PBEsol + Landauer transport run on Ta-decorated Σ17 (410)[001] symmetric tilt GB in face-centred cubic Cu, substitutional at Cu site, 1.26 solute atoms/nm² (remark: the same calculation in r2SCAN missed its lab check on pure metals' clean boundaries; may not be converged) finished: added area-specific resistance vs. the undoped boundary = 0.226 fΩ m², RA product = 0.354 fΩ m², mean reflection coefficient for electrons = 28.8 %, areal Landauer conductance = 0.8117 ×10¹⁵ S/m²
r2SCAN+rVV10 run on near-interface Si dangling bond with one Si–Si and two Si–O back bonds in a stack of SiO2 on Si0.75Ge0.25(110) coherently strained to Si, 1.4 Å into the amorphous SiO2 from interface 1, total charge 0, reaction: Si-Cl + H2O → Si-OH + HCl (remark: one path at one site in one model; a higher saddle may be missing; not checked against measurements) finished: saddle-point energy measured from the neutral passivated site and a gas-phase H2O molecule at infinite separation = 0.55 eV
GGA-PBEsol run on monoclinic gallium sesquioxide, Pd-on-Ga substitution, octahedrally coordinated Ga site, q = +1 finished: on-site force constant of Pd along the softest direction = 34.5 eV/Å², middle eigenvalue of the on-site force-constant matrix of Pd = 41.0 eV/Å², on-site spring constant k_max of palladium in the direction of greatest stiffness = 42.8 eV/Å²
HSE06 hybrid DFT run on cubic diindium trioxide, Ga-on-In substitution paired with an Al-on-In substitution, charge +1, spin 1/2, on the In site with 6 O at a mean 2.18 Å and the In site with 6 O at a mean 2.19 Å, about C1 symmetry, nucleus: O with 1 Al at 1.96 Å and 2 In at 2.22 to 2.35 Å, with the most spin finished: integrated p spin density inside the atomic PAW sphere = 0.657 electrons